Computed values

At the TASK level, O_i near the a-SiO2/a-InGaZnO4 interface (4.7 Å into the amorphous InGaZnO4 from interface 1, bonded to 1 Ga + 1 In + 1 O at charge +2, bonded to 2 Ga + 2 In at charge -2) (remark: one site in one model; one charge is only metastable; the glass itself may hold the carrier; the defect moves or rebonds away from this site; its depth differs with its charge; the same calculation in HSE06 missed its lab check) shows a transition level above valence band of amorphous InGaZnO4 (+2/0) of -0.06 eV and a transition level above valence band of amorphous InGaZnO4 (+1/0) of -0.06 eV. At the hybrid DFT (HSE06) level, a phosphorus-on-silicon substitution neighboring a silicon vacancy defect (P_{Si}–Vac_{Si}) in 4H-carborundum (on the hexagonal site of Si and the quasi-cubic site of Si, net spin 3 μB at charge 0 and 2 μB at charge -1, in a metastable form at charge -1) (remark: the spin is unsure; such barriers missed their lab check, and real ones can be far lower) shows a Marcus capture barrier (electron capture at charge 0) of 0.98 eV, a classical capture barrier from the configuration-coordinate curves (hole capture at charge -1) of 2.15 eV and a Marcus capture barrier (hole capture at charge -1) of 2.14 eV. According to r²SCAN + harmonic transition-state theory, argon diffusing interstitially in ruthenium metal in P6_3/mmc (in the fastest direction, within the (001) plane) (remark: not checked against measurements; the small cell strains the interstitial, raising its energy; the small cell strains the saddle, raising its energy; most of the impurity would be trapped at vacancies, so a measured diffusivity would be lower) has a log10 of the diffusivity in m²/s (100 °C) of -18.7, a log10 of the diffusivity in m²/s (400 °C) of -13.3, a log10 of the diffusivity in m²/s (800 °C) of -10.7, an activation energy of diffusion (Arrhenius slope at 400 °C) of 0.91 eV and a log10 of the diffusion prefactor D0 in m²/s (400 °C) of -6.4. At the rev-vdW-DF2 level, the band of the C-H stretch of CH3 bonded to two Mo and Pt (the 3rd highest in wavenumber of 3 such; one mode per cell) at the reacting site after the step Pt(MeCp)Me3 → Pt(MeCp)Me2* + Me* on bare molybdenum (110) substrate (1.1 nm² cell) (remark: not checked against measurements; other bonds also changed, which the equation doesn't show; the product may have lower forms) shows an infrared intensity (per cell, field normal to the surface) of 1.0 km/mol.